Computed values

[r2SCAN+SOC] Hf₄TaSe₁₀ (#2): density of states within about 0.4 eV of the Fermi level = 0.266 states/eV per atom
[PET-OMat-S (machine-learned potential)] Ti₃Ir (#71): formation energy = -0.57 eV/atom
[r2SCAN] HfPd₃Al₂(101̄0) surface (#164), film thickness 7.7 Å: density of states within about 0.2 eV of the Fermi level = 0.515 states/eV per atom
[LDA] Ba₂IrO₆(111) surface (#225), film thickness 14.0 Å (remark: doubtful: it includes the strain energy of another functional's geometry): surface energy = 0.41 J/m2
[SCAN+rVV10] Ca₂MnPd₉ (#123), neutral Pd-on-Ca antisite defect, supercell of 24 atoms: density of states within about 0.4 eV of the Fermi level = 0.810 states/eV per atom, spin polarisation near the Fermi level = -12.87 %, net spin moment of the cell = 11.54 μB, largest spin moment on one atom = 4.195 μB
[r2SCAN+rVV10] MgPtSn (#189): density of states within about 0.4 eV of the Fermi level = 0.337 states/eV per atom
[PBEsol] TiCoAl(100) surface (#107), film thickness 5.6 Å: computed band gap = 0.00 eV
[PBEsol+D3(BJ)] Li2O (Fm-3m), (110) surface, 4.9 Å film (remark: doubtful: it includes the strain energy of another functional's geometry): surface energy = 1.58 J/m2
[r2SCAN+SOC] SrLaCu₂Sb₂(112̄0) surface (#164), film thickness 4.4 Å (remark: doubtful: it includes the strain energy of another functional's geometry): surface energy = 0.96 J/m2
[MS1] SrAuP(112̄0) surface (#187), film thickness 6.4 Å (remark: doubtful: it includes the strain energy of another functional's geometry): surface energy = 0.80 J/m2
[r2SCAN+rVV10] FeAl₆Ge₂(101̄0) surface (#189), film thickness 11.7 Å: work function = 3.93 eV
[PBEsol] CoIr3Sb4P4 (P1): electron effective mass = 0.47 m_e